DFT results

Compound  Space group  Method  Bulk resistivity × MFP, c direction [10⁻¹⁶ Ω m²]
tetragonal Ir2PdAl3  P4/mmm, No. 123  r²SCAN  13.78
tetragonal MgSc3Ir2  P4/mmm, No. 123  r²SCAN  13.79